Simulation summary

CoVO4 [C2/m], (100) facet, 5.5 Å film by LDA -> work function Φ 7.3 eV
B2NP [P-4m2], (100) facet, 4.3 Å film by PBEsol+D3(BJ) (remark: doubtful) -> work function Φ 5.6 eV
LaSc5Zn4 [P4/mmm], (101) surface, 13.1 Å film by LDA -> work function Φ 3.7 eV
Pt2Cu [Cmcm], (001) surface, 3.9 Å film by rMS-RPBEl -> work function Φ 5.3 eV
Ti3Zn2Ga [P4/mmm], (110) facet, 5.9 Å film by PBEsol -> work function Φ 3.9 eV
Pt4Sn [I4/m], (101) facet, 10.2 Å film by vdW-DF2 -> work function Φ 4.9 eV
Y6RuSb2 [P-62m], (10-10) facet, 7.0 Å film by HSE06 -> work function Φ 2.9 eV
Ta2W [I4/mmm], (001) surface, 9.8 Å film by WC -> work function Φ 4.1 eV
Ni6GeTe2 [I4mm], (100) surface, 3.7 Å film by HSEsol -> work function Φ 4.8 eV
CaPd2Au4 [I4/mmm], (101) facet, 12.7 Å film by r²SCAN-L -> work function Φ 4.8 eV
Ta2MoN3 [P-6m2], (11-20) surface, 7.3 Å film by HSE06 -> work function Φ 4.7 eV
Nb2Co2In [P4/mbm], (100) surface, 14.0 Å film by vdW-DF -> work function Φ 3.7 eV